Computed values

hybrid DFT (HSE06) gives Sr3GeBr2 (space group C2/m) a total magnetic moment per atom of 0.00 μB per atom.
DFT (r2SCAN) gives YB2C2 (space group P4/mbm) a total magnetic moment per atom of 0.00 μB per atom.
DFT (r2SCAN) predicts that Tm3Fe2Ge3 (space group Cmcm) (remark: 4f moments left out) has a total magnetic moment per atom of 0.04 μB per atom.
r2SCAN+rVV10 predicts that Nd3Cu3Sb4 (space group I-43d) (remark: 4f moments left out) has a total magnetic moment per atom of 0.00 μB per atom.
DFT (r2SCAN) predicts that NaGa4 (space group I4/mmm) has a total magnetic moment per atom of 0.00 μB per atom.
r2SCAN+rVV10 gives ScMg2Sn (space group I4/mmm) a total magnetic moment per atom of 0.17 μB per atom.
DFT (r2SCAN) gives Cs3Cr2Br9 (space group P63/mmc) a total magnetic moment per atom of 0.00 μB per atom.
hybrid DFT (HSE06) gives Dy2YTaO7 (space group Cmcm) (remark: 4f moments left out) a total magnetic moment per atom of 0.00 μB per atom.